compound & space group & functional & K_0 [GPa] \\
\hline
Y₄Ti₄Ga₃Ge & I4mm & PET-OMat-S (machine-learned potential) & 73 \\